Q: What does r2SCAN give for Cs4Rb2Np2O9 (space group R-3m)?
A: The volume is 21.5 Å³ per atom.

Task: estimate the r2SCAN result for Mo2CoB2 (space group Immm).
Answer: bulk modulus 327 GPa

Q: What does r2SCAN give for Cd2AuScTe4 (space group P-3m1)?
A: The formation energy is -0.68 eV per atom.

Task: estimate the r2SCAN+rVV10 result for Ga(OH)3 (space group R3c).
Answer: volume 7.3 Å³ per atom

Task: estimate the r2SCAN result for V5Se4 (space group I4/m).
Answer: density 5.78 g/cm³, energy above competing phases 70 meV/atom, cohesive energy 4.59 eV/atom and states at Fermi level 0.07 per eV per atom

Q: What does r2SCAN+U give for BaFe(CO3)2 (space group C2/m)?
A: The density is 4.16 g/cm³ and the energy above competing phases is 22 meV/atom.

Q: What does PBEsol give for copper(II) iodate (space group P2_1/m)?
A: The strongest hopping in the frontier d bands is 0.017 eV, the spread of the frontier d orbitals' levels is 0.00 eV, the width of the frontier d band is 0.30 eV and the dimensions in which the strong hoppings join the ions is 3.

Q: What does r2SCAN+U give for LaAcFe2O6 (space group R-3)?
A: The net magnetic moment is 0.00 μB per atom.

Q: What does r2SCAN+U+rVV10 give for NbVCl6 (space group P-31m) (remark: the magnetic order is undecided)?
A: The largest atomic moment is 2.30 μB, the magnetisation is 0.12 T and the lead of parallel spins over the best other order is 0.0 meV per magnetic atom.

Q: What does r2SCAN give for YCuZnP2 (space group P3m1)?
A: The formation energy is -0.91 eV per atom.

Task: estimate the r2SCAN result for LiRhSiO4 (space group P4_122).
Answer: volume 9.6 Å³ per atom

Task: estimate the HSE06 result for Ho2O3 (space group P-3m1) (remark: 4f levels left out).
Answer: calculated band gap 5.91 eV
When Ho2O3 (Ia-3) is measured, the band gap is 5.42 eV.